Simulation summary

We ran transition-state theory with Eckart tunneling on PBE0-D3(BJ)//ωB97X-D3(BJ) on the gas-phase reaction AlH(CH3)2 + CH3OH → Al(CH3O)(CH3)2 + H2 (remark: the same calculation in ωB97M-V missed its lab check on rates; overstated, as the saddle lies below the reactants) and found that its log10 of the high-pressure-limit rate constant (cm³ molecule⁻¹ s⁻¹) at 100 °C is -9.5, its log10 of the high-pressure-limit rate constant (cm³ molecule⁻¹ s⁻¹) at 200 °C is -10.1, its log10 of the high-pressure-limit rate constant (cm³ molecule⁻¹ s⁻¹) at 300 °C is -10.7 and its log10 of the high-pressure-limit rate constant (cm³ molecule⁻¹ s⁻¹) at 400 °C is -11.2.
We ran transition-state theory with Eckart tunneling on PBE0-D3(BJ)//ωB97X-D3(BJ) on the gas-phase reaction HfCp2Cl2 + Si(NH2)3 → HfCp2Cl + SiCl(NH2)3 (second reactant: a molecular model of a K centre, which is a threefold Si with an unpaired electron; surface modeled: silicon nitride) (remark: not checked against measurements; a far lower saddle may exist; another path may be far faster; strong spin-orbit coupling is left out) and found that its log10 of the high-pressure-limit rate constant (cm³ molecule⁻¹ s⁻¹) at 100 °C is -16.4, its log10 of the high-pressure-limit rate constant (cm³ molecule⁻¹ s⁻¹) at 200 °C is -16.3, its log10 of the high-pressure-limit rate constant (cm³ molecule⁻¹ s⁻¹) at 300 °C is -16.2 and its log10 of the high-pressure-limit rate constant (cm³ molecule⁻¹ s⁻¹) at 400 °C is -16.1.
When the gas-phase reaction MoCl5 + Si(NH2)4 → Mo(NH2)Cl4 + SiCl(NH2)3 (second reactant: a molecular model of an amino group; surface modeled: silicon nitride) is calculated with transition-state theory with Eckart tunneling on PW6B95-D3(BJ)//ωB97X-D3(BJ) (remark: not checked against measurements; a lower saddle may exist; overstated, as the saddle lies below the reactants), the log10 of the high-pressure-limit rate constant (cm³ molecule⁻¹ s⁻¹) at 100 °C is -15.7, the log10 of the high-pressure-limit rate constant (cm³ molecule⁻¹ s⁻¹) at 200 °C is -15.8, the log10 of the high-pressure-limit rate constant (cm³ molecule⁻¹ s⁻¹) at 300 °C is -15.9 and the log10 of the high-pressure-limit rate constant (cm³ molecule⁻¹ s⁻¹) at 400 °C is -15.9.
When the exchange reaction SiCl(CH3)3(g) + AlH3(g) → SiH(CH3)3(g) + AlH2Cl(g) is calculated with transition-state theory with Eckart tunneling on PW6B95-D3(BJ)//ωB97X-D3(BJ) (remark: not checked against measurements), the log10 of the high-pressure-limit rate constant (cm³ molecule⁻¹ s⁻¹) at 100 °C is -14.4, the log10 of the high-pressure-limit rate constant (cm³ molecule⁻¹ s⁻¹) at 200 °C is -14.3, the log10 of the high-pressure-limit rate constant (cm³ molecule⁻¹ s⁻¹) at 300 °C is -14.1 and the log10 of the high-pressure-limit rate constant (cm³ molecule⁻¹ s⁻¹) at 400 °C is -14.1.
When the gas-phase reaction MoO2Br2 + HOSiH2OSiH2OH → MoO(OSiH2OSiH2OH)(OH)Br2 (path: proton relay through the neighboring OH; second reactant: a molecular model of a pair of neighbouring silanols; surface modeled: silica) is calculated with transition-state theory with Eckart tunneling on r²SCAN-D4//ωB97X-D3(BJ) (remark: not checked against measurements; the direct proton transfer may be lower), the log10 of the high-pressure-limit rate constant (cm³ molecule⁻¹ s⁻¹) at 100 °C is -21.5, the log10 of the high-pressure-limit rate constant (cm³ molecule⁻¹ s⁻¹) at 200 °C is -20.7, the log10 of the high-pressure-limit rate constant (cm³ molecule⁻¹ s⁻¹) at 300 °C is -20.1 and the log10 of the high-pressure-limit rate constant (cm³ molecule⁻¹ s⁻¹) at 400 °C is -19.6.
When the gas-phase protolysis IrCp(CO)2 + CH3OH → Ir(CH3O)(CO)2 + CpH is calculated with transition-state theory with Eckart tunneling on ωB97M-V//ωB97X-D3(BJ) (remark: this method missed its lab check on rates), the log10 of the high-pressure-limit rate constant (cm³ molecule⁻¹ s⁻¹) at 100 °C is -31.7, the log10 of the high-pressure-limit rate constant (cm³ molecule⁻¹ s⁻¹) at 200 °C is -26.8, the log10 of the high-pressure-limit rate constant (cm³ molecule⁻¹ s⁻¹) at 300 °C is -24.1 and the log10 of the high-pressure-limit rate constant (cm³ molecule⁻¹ s⁻¹) at 400 °C is -22.6.
When the formation of Mo(NH2)(OH)Cl4 from MoOCl4 and NH3 via gas-phase addition is calculated with transition-state theory with Eckart tunneling on PW6B95-D3(BJ)//ωB97X-D3(BJ) (remark: not checked against measurements; may be far slower at low pressure), the log10 of the high-pressure-limit rate constant (cm³ molecule⁻¹ s⁻¹) at 100 °C is -34.1, the log10 of the high-pressure-limit rate constant (cm³ molecule⁻¹ s⁻¹) at 200 °C is -29.8, the log10 of the high-pressure-limit rate constant (cm³ molecule⁻¹ s⁻¹) at 300 °C is -26.9 and the log10 of the high-pressure-limit rate constant (cm³ molecule⁻¹ s⁻¹) at 400 °C is -24.8.
When the gas-phase abstraction Ru(chd)(CO)3 + NH2 → Ru(cyclo[CH2CHCHCHCHCH])(CO)3 + NH3 (chd: 1,3-cyclohexadiene) is calculated with transition-state theory with Eckart tunneling on PBE0-D3(BJ)//ωB97X-D3(BJ) (remark: not checked against measurements), the log10 of the high-pressure-limit rate constant (cm³ molecule⁻¹ s⁻¹) at 100 °C is -13.3, the log10 of the high-pressure-limit rate constant (cm³ molecule⁻¹ s⁻¹) at 200 °C is -13.2, the log10 of the high-pressure-limit rate constant (cm³ molecule⁻¹ s⁻¹) at 300 °C is -13.1 and the log10 of the high-pressure-limit rate constant (cm³ molecule⁻¹ s⁻¹) at 400 °C is -13.1.
We ran transition-state theory with Eckart tunneling on PBE0-D3(BJ)//ωB97X-D3(BJ) on the gas-phase reaction Ru(EtCp)2 + Si(NH2)4 → Ru(NHSi(NH2)3)(EtCp) + EtCpH (second reactant: a molecular model of an amino group; surface modeled: silicon nitride; EtCpH: 1-ethylcyclopentadiene) (remark: not checked against measurements; another of the model's groups binds in the highest saddle, which may lie too low) and found that its log10 of the high-pressure-limit rate constant (cm³ molecule⁻¹ s⁻¹) at 100 °C is -41.1, its log10 of the high-pressure-limit rate constant (cm³ molecule⁻¹ s⁻¹) at 200 °C is -35.8, its log10 of the high-pressure-limit rate constant (cm³ molecule⁻¹ s⁻¹) at 300 °C is -32.3 and its log10 of the high-pressure-limit rate constant (cm³ molecule⁻¹ s⁻¹) at 400 °C is -29.8.
We ran transition-state theory with Eckart tunneling on PW6B95-D3(BJ)//ωB97X-D3(BJ) on the gas-phase silylation Si(CH3)3(N(CH3)2) + SiH4 → CH3Si(CH3)2SiH3 + HN(CH3)2 (remark: not checked against measurements) and found that its log10 of the high-pressure-limit rate constant (cm³ molecule⁻¹ s⁻¹) at 100 °C is -39.8, its log10 of the high-pressure-limit rate constant (cm³ molecule⁻¹ s⁻¹) at 200 °C is -34.3, its log10 of the high-pressure-limit rate constant (cm³ molecule⁻¹ s⁻¹) at 300 °C is -30.6 and its log10 of the high-pressure-limit rate constant (cm³ molecule⁻¹ s⁻¹) at 400 °C is -28.0.
When the gas-phase ligand exchange via proton transfer TiF4 + (CH3)2NNH2 → Ti(CH3N(CH3)NH)F3 + HF is calculated with transition-state theory with Eckart tunneling on ωB97M-V//ωB97X-D3(BJ) (remark: this method missed its lab check on rates), the log10 of the high-pressure-limit rate constant (cm³ molecule⁻¹ s⁻¹) at 100 °C is -18.6, the log10 of the high-pressure-limit rate constant (cm³ molecule⁻¹ s⁻¹) at 200 °C is -17.8, the log10 of the high-pressure-limit rate constant (cm³ molecule⁻¹ s⁻¹) at 300 °C is -17.2 and the log10 of the high-pressure-limit rate constant (cm³ molecule⁻¹ s⁻¹) at 400 °C is -16.8.
We ran transition-state theory with Eckart tunneling on PW6B95-D3(BJ)//ωB97X-D3(BJ) on the gas-phase protolysis SiHCl3 + HI → SiCl3I + H2 (remark: the same calculation in ωB97M-V missed its lab check on rates) and found that its log10 of the high-pressure-limit rate constant (cm³ molecule⁻¹ s⁻¹) at 100 °C is -37.7, its log10 of the high-pressure-limit rate constant (cm³ molecule⁻¹ s⁻¹) at 200 °C is -32.5, its log10 of the high-pressure-limit rate constant (cm³ molecule⁻¹ s⁻¹) at 300 °C is -29.1 and its log10 of the high-pressure-limit rate constant (cm³ molecule⁻¹ s⁻¹) at 400 °C is -26.7.